Calculated properties

In3B2P2As3 [Cm] was studied in HSE06, where its density of states within about 0.4 eV of the Fermi energy equals 0.019 states/eV per atom.
The neutral point defect Nb_Pt in PtVNb6 [I4/mmm] (32-atom supercell) was studied in r²SCAN-L, where its density of states within about 0.4 eV of the Fermi energy equals 1.046 states/eV per atom.
The neutral point defect N_i in CsTe2O6 [Fd-3m] (36-atom supercell) was studied in HSE06, where its density of states within about 0.4 eV of the Fermi energy equals 0.065 states/eV per atom.
Within r²SCAN, Sc13WSi14 [C2] is found to have a density of states within about 0.4 eV of the Fermi energy of 0.480 states/eV per atom.
Within HSE06, a neutral Fe vacancy in K2TiFeO6 [P4mm] (40-atom cell) is found to have a density of states within about 0.4 eV of the Fermi energy of 0.077 states/eV per atom, a spin polarization ratio near the Fermi energy of 76.79 %, a net spin magnetisation per cell of 4 μ_B and a maximum spin magnetic moment on a single atom of 2.808 μ_B.
The point defect Ti_Y (6-fold site) in FeY7I12 [R-3] (on 1 of 14 sublattice sites) was studied in PBEsol, where its density of states within about 0.4 eV of the Fermi energy equals 0.468 states/eV per atom, its spin polarization ratio near the Fermi energy equals -34.11 %, its net spin magnetisation per cell equals 1 μ_B and its maximum spin magnetic moment on a single atom equals 1.656 μ_B.
Within PBEsol, the neutral point defect Mg_Cu in Cu2IrMg [P4/mmm] (32-atom supercell) is found to have a density of states within about 0.4 eV of the Fermi energy of 0.471 states/eV per atom.
Within r²SCAN, a neutral Al-on-Ti antisite (next to 8 Al, 1 Ta and 3 Ti) in Ti5TaAl6 [Cmmm] (36-atom cell) is found to have a density of states within about 0.4 eV of the Fermi energy of 0.671 states/eV per atom.